Computed values

| Formula | Space group | System | Theory | Remark | Result |
|---|---|---|---|---|---|
| YScCu intermetallic | - | (110) thin film, about 12 Å thick (on the ordered crystal's own axes) | DFT-r2SCAN | - | work function 3.04 eV |
| SrRh₆SbAs₃ | P6̄m2, hexagonal | neutral missing rhodium atom (4-fold site), 33-atom cell, from the pure elements | DFT-PBEsol | - | E_f 0.69 eV |
| calcium yttrium indium nitride CaY₂InN | P4/mmm, tetragonal | - | DFT-HSE06 | - | incompressibility 80 GPa |
| BaCoGa₆ intermetallic | P4/mmm, tetragonal | gallium-site zinc (next to 5 Ga), 16.7% Zn | DFT (LDA) | - | density of states within about 0.4 eV of the Fermi energy 0.539 states/eV per atom |
| Sr₆PtNi intermetallic | P3̄1c, trigonal | platinum-site iridium, 1 in 4 | DFT-r2SCAN | - | lattice parameter a 7.366 angstrom; cell parameter along the c axis 14.20 angstrom; mean distance between the dopant and its 6 nearest neighbours 2.950 angstrom; relative change in mean atomic volume -0.427 % |
| MgYAu4Al2 | R-3m | neutral Au vacancy (14-fold site), 32-atom cell, from the pure elements | DFT-r2SCAN | - | E_f 0.82 eV |
| Ge4SeTe2S | Cm | - | DFT-PBEsol | - | volumetric mass density 5.698 g/cm³; average nearest-neighbor distance ⟨dNN⟩ 2.616 angstrom; lattice parameter a 8.306 angstrom; lattice parameter b 8.081 angstrom; cell parameter along the c axis 11.97 angstrom; cell angle beta (conventional cell) 107.7 degrees |
| strontium tantalum fluoride SrTaF₇ | P2₁/m, monoclinic | - | DFT (LDA) | doubtful: it includes the strain energy of another functional's geometry | enthalpy of formation -3.76 eV per atom |
| LiCaBi | Pnma | (100) surface, 3.8 Å film | vdW-DF-C09 | - | EA 1.14 eV |
| K2NbCl6 | P4/mnc | I substituting for Cl (1-fold site), 1 in 24 | r2SCAN+SOC | - | substitution energy 1.13 eV |
| LuFe4Al8 | I4/mmm | neutral Al vacancy (12-fold site), 26-atom cell | DFT-r2SCAN | - | density of states within about 0.4 eV of the Fermi energy 0.499 states/eV per atom; spin polarisation near the Fermi level -34.96 %; M_tot per cell 14.42 Bohr magnetons; largest on-site spin moment 2.003 Bohr magnetons |
| scandium gold silicide ScAuSi | P6̄m2, hexagonal | (112̄0) surface, 4.2 Å film | DFT-r2SCAN | - | density of states within about 0.2 eV of the Fermi energy 0.731 states/eV per atom |
| Ir₃Rh₂ intermetallic | I4/mmm, tetragonal | (110) surface, 5.7 Å film | DFT-HSE06 | - | density of states within about 0.2 eV of the Fermi energy 0.964 states/eV per atom |
| nickel tin telluride Ni₂SnTe₂ | P6₃/mmc, hexagonal | freestanding sheet, 3 layers | PBEsol+DMFT | - | maximum long-time d-shell magnetic moment in the paramagnetic phase 0.073 Bohr magnetons; maximum equal-time d-shell moment 0.989 Bohr magnetons; quasiparticle mass renormalization 1.184 |
| TiTa₄Nb₅ intermetallic | P4/mmm, tetragonal | (101) surface, 9.6 Å film | r2SCAN+SOC | doubtful | density of states within about 0.2 eV of the Fermi energy 1.155 states/eV per atom |
| CaNi5Al7 | Imm2 | neutral Ca-on-Al antisite (next to 5 Al, 2 Ca and 5 Ni), 26-atom cell, from the pure elements | DFT-HSE06 | doubtful: it includes the strain energy of another functional's geometry | E_f 2.86 eV |
| NiCu₂ intermetallic | P3̄m1, trigonal | (0001) surface, 12.2 Å film | r2SCAN+rVV10 | doubtful | work function 5.04 eV |
| gold copper fluoride AuCuF₆ | R3̄, rhombohedral | - | PET-MAD-S 1.6+D3(BJ) (machine-learned potential) | - | enthalpy of formation -1.32 eV per atom |
| Ti₄NbCN₄ | R3m, rhombohedral | neutral missing nitrogen atom (site 2 of 4), 40-atom cell | SOGGA11 | - | density of states within about 0.4 eV of the Fermi energy 0.390 states/eV per atom |
| W3MoCr2 | P4/mmm | - | v2-sregTM | - | density of states within about 0.2 eV of the Fermi energy 0.534 states/eV per atom |
| TaWMo4Al2 | R-3m | (11-20) surface, 11.1 Å film | DFT-PBEsol | - | γ_surf 2.51 J/m² |
| Ru₂CoNi intermetallic | P6̄m2, hexagonal | - | DFT-PBEsol | - | lattice parameter a 2.613 angstrom; cell parameter along the c axis 8.091 angstrom; volumetric mass density 11.10 g/cm³; average nearest-neighbor distance ⟨dNN⟩ 2.511 angstrom; smallest interatomic separation 2.499 angstrom |
| Y2Ir3Zn | R-3m | Rh substituting for Ir, 1 in 12 | DFT-HSE06 | doubtful: it includes the strain energy of another functional's geometry | substitution energy -0.16 eV |
| CaFeNiAs2 | I-4m2 | (100) surface, 7.9 Å film | PET-OMat-S (machine-learned potential) | not the ground state | γ_surf 0.93 J/m² |